First-principles data

Within detailed balance with unit sticking on r2SCAN+rVV10//rev-vdW-DF2, Mo(110) with adsorbed BHBr2 (remark: the same calculation in rev-vdW-DF2 missed its lab check on binding energies; some starts fell apart, so it may be short-lived) is found to have a log10 of the desorption rate constant in s⁻¹ at 200 °C of -14.8, a log10 of the desorption rate constant in s⁻¹ at 300 °C of -9.3 and a log10 of the desorption rate constant in s⁻¹ at 400 °C of -5.4.